Calculated properties

According to HSE, ZnBa₂NAs(010) surface (No. 11) (8.3 Å slab) has a calculated minimum direct energy gap of 1.353 eV.